A-type La2O3, yttrium dopant on a lanthanum site adjacent to an yttrium dopant on a lanthanum site, spin-1/2 center with charge -1 and roughly C1 symmetry by DD-PBE0 on HSE06 geometries (remark: the defect's images may have set the spin's place) → summed spin population Σρ(La) 0.47 electrons, summed spin population Σρ(O) 0.48 electrons, summed spin population Σρ(Y) 0.05 electrons